Simulation summary

When an O atom (bonded to 3 In and 1 Zn; 3.87 Å from the defect) at an O vacancy with one H 2.0 Å away (charge -1; as H on metal; the missing O was bonded to 1 In and 3 Zn; the metals nearest to the vacant site are In at 1.6 Å, Zn at 1.9 Å, Zn at 2.1 Å, Zn at 2.6 Å and Zn at 3.3 Å) in a-InZnO (In:Zn = 1:1) is calculated with DFT-r2SCAN (remark: such values missed their lab check; a learned potential made the glass; it may ionize in a larger cell; metals trap two of the electrons, and in HSE06 such forms are almost never as stable as charge +1), the C_Q(¹⁷O) is -2.44 MHz and the EFG asymmetry parameter η is 0.85.
We ran HSE06 on r²SCAN geometries on an O atom (bonded to 3 In and 1 Zn; 3.83 Å from the defect) at an O vacancy holding one H (charge -1; as H on metal; the missing O was bonded to 3 In and 1 Zn; nearest metals In at 1.9 Å, In at 2.1 Å, In at 2.6 Å, Zn at 2.7 Å and In at 2.9 Å) in a-InZnO (In:Zn = 2:1) (remark: such values missed their lab check; a learned potential made the glass; it may ionize in a larger cell; metals trap two of the electrons, and in HSE06 such forms are almost never as stable as charge +1) and found that its C_Q(¹⁷O) is 2.46 MHz.
We ran DFT-r2SCAN on an O atom (bonded to 3 In and 1 Zn; 3.58 Å from the defect) at interstitial H (charge +1; as a hydroxyl; nearest metals Zn at 2.4 Å, In at 2.6 Å, In at 2.7 Å, In at 2.8 Å and Zn at 2.8 Å) in a-InZnO (In:Zn = 5:1) (remark: such values missed their lab check; a learned potential made the glass) and found that its C_Q(¹⁷O) is 0.87 MHz and its EFG asymmetry parameter η is 0.53.
We ran LAK on r²SCAN geometries on an O atom (bonded to 1 In and 3 Zn at 2.00 to 2.08 Å) in a-InZnO (In:Zn = 1:3) (defect-free, quenched sample 7) (remark: such values missed their lab check; a learned potential made the glass; the sign means little, as η is near 1) and found that its C_Q(¹⁷O) is -1.69 MHz.